At the r2SCAN+rVV10 level, Te-substituted rutile TiO$_2$ (4 Te_Ti per 8-f.u. cell) (one SQS realization, zero-stress geometry, s.g. P1) (remark: not checked against measurements; functionals give different forms of the rutile cell) shows a mean titanium–ligand distance of 1.905 Å, a shortest bond distance involving titanium of 1.729 Å, an effective coordination number of Ti of 4.5, a maximum titanium offset with respect to its site in the ideal structure of 0.38 Å, a mean tellurium–ligand distance of 1.976 Å and a shortest bond distance involving tellurium of 1.875 Å. According to r2SCAN+rVV10, anatase TiO2 with 1 Sc for Ti and 1 interstitial H in 16 formula units (lowest arrangement found, stress-free, space group Pm) (remark: not checked against measurements) has a mean titanium–ligand distance of 1.944 Å, an effective coordination number of Ti of 5.9, a mean scandium–ligand distance of 2.063 Å, an effective coordination number of Sc of 5.9, a mean hydrogen–ligand distance of 0.975 Å and an effective coordination number of H of 1. At the r2SCAN+rVV10 level, Y/Cl co-substituted TiO$_2$ (α-PbO$_2$ type, 8 f.u., 2 Y replacing Ti and 2 Cl replacing O) (lowest-energy config. found, stress = 0, SG P-1) (remark: not checked against measurements; the α-PbO2-type cell is probably only metastable; the α-PbO2-type cell is partly reconstructed; the α-PbO2-type cell's phonons weren't tested) shows a mean titanium–ligand distance of 1.908 Å, an effective coordination number of Ti of 4.7, a mean yttrium–ligand distance of 2.293 Å and an effective coordination number of Y of 5.4. At the r2SCAN+rVV10 level, brookite TiO$_2$ alloyed with Ge on the Ti sublattice (1 Ge per 16 formula units) (fully relaxed, space group P1) (remark: not checked against measurements; the brookite cell's phonons weren't tested) shows a mean titanium–ligand distance of 1.943 Å, an effective coordination number of Ti of 5.8, a mean germanium–ligand distance of 1.897 Å and an effective coordination number of Ge of 6. At the r2SCAN+rVV10 level, rutile TiO$_2$ ((110) film, -0.5% epitaxial strain, Imma phase) (remark: not checked against measurements; its symmetry isn't settled) shows a mean titanium–ligand distance of 1.948 Å, a shortest bond distance involving titanium of 1.932 Å, an effective coordination number of Ti of 6, a maximum titanium offset with respect to its site in the ideal structure of 0.03 Å and a maximum oxygen offset with respect to its site in the ideal structure of 0.01 Å. According to r2SCAN+rVV10, anatase TiO$_2$ co-doped with 1 N and 1 F on O sites per 8 formula units (lowest arrangement found, stress-free, space group Cmm2) (remark: not checked against measurements) has a mean titanium–ligand distance of 1.946 Å and an effective coordination number of Ti of 5.8. At the r2SCAN+rVV10 level, Ca-doped anatase TiO$_2$ with 1 Ca substituting for Ti and 1 oxygen vacancy per 12 formula units (most stable ordering identified (Cm), optimized at zero stress) (remark: not checked against measurements) shows a mean titanium–ligand distance of 1.929 Å, a shortest bond distance involving titanium of 1.792 Å, an effective coordination number of Ti of 5.6, a maximum titanium offset with respect to its site in the ideal structure of 0.25 Å, a mean calcium–ligand distance of 2.252 Å and a shortest bond distance involving calcium of 2.141 Å. At the r2SCAN+rVV10 level, Ge-substituted α-PbO$_2$-type TiO$_2$ (4 Ge_Ti per 8 f.u.) (one SQS realization, zero-stress geometry, s.g. P1) (remark: not checked against measurements; the α-PbO2-type cell's phonons weren't tested) shows a mean titanium–ligand distance of 1.942 Å, an effective coordination number of Ti of 5.7, a mean germanium–ligand distance of 1.897 Å and an effective coordination number of Ge of 5.9.